{"formula": "CsHSb2MoO9", "sg": "P21/c", "xc": "r²SCAN", "B_0 [GPa]": 35}